{"formula": "tetragonal Zr-Sc-Au compound Zr3ScAu4", "sg": "I4mm, no. 107", "xc": "HSE", "remark": "doubtful: the cell and its end members may not have kept one structure", "mixing enthalpy with respect to P4/nmm ZrAu and P4/nmm ScAu [meV atom⁻¹]": 20.97}
{"formula": "ZrSc3Au4", "sg": "I4mm", "xc": "MACE-MPA-0 (machine-learned potential)", "remark": "doubtful: the cell and its end members may not have kept one structure", "mixing enthalpy with respect to P4/nmm ZrAu and P4/nmm ScAu [meV atom⁻¹]": 23.45}